{"formula": "SrMg2AuGa", "sg": "I4mm", "xc": "DFT (r2SCAN)", "DOS at E_F with SOC [per eV per atom]": 0.61}
{"formula": "Ga5Hf2Mo", "sg": "I4/mmm", "xc": "DFT (r2SCAN)", "DOS at E_F with SOC [per eV per atom]": 0.45}
{"formula": "MoNi2Pt9", "sg": "P4/mmm", "xc": "DFT (r2SCAN)", "DOS at E_F with SOC [per eV per atom]": 1.01}
{"formula": "PtSiY", "sg": "P-6m2", "xc": "DFT (r2SCAN)", "DOS at E_F with SOC [per eV per atom]": 0.65, "atomisation energy per atom including spin-orbit effects [eV/atom]": 5.87}
{"formula": "LaSe6Sn3", "sg": "P2_1/m", "xc": "r2SCAN+rVV10", "DOS at E_F with SOC [per eV per atom]": 0.28}
{"formula": "CuPrSn", "sg": "P6_3/mmc", "xc": "DFT (r2SCAN)", "DOS at E_F with SOC [per eV per atom]": 0.25}
{"formula": "Br5N2Tl4", "sg": "C2/m", "xc": "r2SCAN+rVV10", "DOS at E_F with SOC [per eV per atom]": 0.29}
{"formula": "Ag3Br2F6Pu", "sg": "C2/m", "xc": "DFT (r2SCAN)", "DOS at E_F with SOC [per eV per atom]": 0.59}
{"formula": "Sc4Se3Te", "sg": "Pmmm", "xc": "DFT (r2SCAN)", "DOS at E_F with SOC [per eV per atom]": 0.61}
{"formula": "Cs3F9RbTl2", "sg": "P-3m1", "xc": "DFT (r2SCAN)", "DOS at E_F with SOC [per eV per atom]": 0.12}
{"formula": "Pd5Pt2Zn4", "sg": "C2/m", "xc": "DFT (r2SCAN)", "DOS at E_F with SOC [per eV per atom]": 0.35}
{"formula": "C2ScTe2Y3", "sg": "P3m1", "xc": "DFT (r2SCAN)", "DOS at E_F with SOC [per eV per atom]": 0.12}
{"formula": "PtZn5", "sg": "C2/m", "xc": "DFT (r2SCAN)", "DOS at E_F with SOC [per eV per atom]": 0.22, "atomisation energy per atom including spin-orbit effects [eV/atom]": 2.34}
{"formula": "Pt2Ru", "sg": "I4/mmm", "xc": "DFT (r2SCAN)", "DOS at E_F with SOC [per eV per atom]": 1.24, "atomisation energy per atom including spin-orbit effects [eV/atom]": 5.46}
{"formula": "La4RuSn3", "sg": "Pmm2", "xc": "DFT (r2SCAN)", "DOS at E_F with SOC [per eV per atom]": 0.57}
{"formula": "CoIr6Rh5", "sg": "Immm", "xc": "DFT (r2SCAN)", "DOS at E_F with SOC [per eV per atom]": 1.04, "atomisation energy per atom including spin-orbit effects [eV/atom]": 5.78}
{"formula": "FeCoIr2Be2Si2", "sg": "P-4m2", "xc": "DFT (r2SCAN)", "DOS at E_F with SOC [per eV per atom]": 0.17, "atomisation energy per atom including spin-orbit effects [eV/atom]": 5.42}
{"formula": "SiTaW", "sg": "Pnma", "xc": "DFT (r2SCAN)", "DOS at E_F with SOC [per eV per atom]": 0.52, "atomisation energy per atom including spin-orbit effects [eV/atom]": 6.97}
{"formula": "Bi12LaNi4", "sg": "Im-3", "xc": "r2SCAN+rVV10", "DOS at E_F with SOC [per eV per atom]": 0.60}
{"formula": "HfZrFeSi2", "sg": "C2/m", "xc": "DFT (r2SCAN)", "DOS at E_F with SOC [per eV per atom]": 0.46, "atomisation energy per atom including spin-orbit effects [eV/atom]": 5.89}
{"formula": "Rb3U3VS8", "sg": "R-3m", "xc": "r2SCAN+rVV10", "DOS at E_F with SOC [per eV per atom]": 0.27}
{"formula": "MnSbSn", "sg": "Fddd", "xc": "DFT (r2SCAN)", "DOS at E_F with SOC [per eV per atom]": 0.57}
{"formula": "Ga6HfMg", "sg": "P4/mmm", "xc": "DFT (r2SCAN)", "DOS at E_F with SOC [per eV per atom]": 0.35}
{"formula": "InNiSe3Ta", "sg": "P2_1/m", "xc": "DFT (r2SCAN)", "DOS at E_F with SOC [per eV per atom]": 0.11}
{"formula": "Hf2Au6In", "sg": "C2/m", "xc": "DFT (r2SCAN)", "DOS at E_F with SOC [per eV per atom]": 0.24}
{"formula": "MgMoSn4", "sg": "I4/mcm", "xc": "DFT (r2SCAN)", "DOS at E_F with SOC [per eV per atom]": 0.73}
{"formula": "Ag6In2Sn", "sg": "P-1", "xc": "DFT (r2SCAN)", "DOS at E_F with SOC [per eV per atom]": 0.25}
{"formula": "Ge2In6Ir", "sg": "P-62m", "xc": "DFT (r2SCAN)", "DOS at E_F with SOC [per eV per atom]": 0.31}
{"formula": "Sc6SnP2S3", "sg": "C2/m", "xc": "DFT (r2SCAN)", "DOS at E_F with SOC [per eV per atom]": 0.34}
{"formula": "Nb12Rh3Ir", "sg": "Pmmm", "xc": "DFT (r2SCAN)", "DOS at E_F with SOC [per eV per atom]": 0.56, "atomisation energy per atom including spin-orbit effects [eV/atom]": 6.51}
{"formula": "Co3IrZr2", "sg": "R-3m", "xc": "DFT (r2SCAN)", "DOS at E_F with SOC [per eV per atom]": 0.76, "atomisation energy per atom including spin-orbit effects [eV/atom]": 5.67}
{"formula": "BiNbSn", "sg": "Fddd", "xc": "DFT (r2SCAN)", "DOS at E_F with SOC [per eV per atom]": 0.41}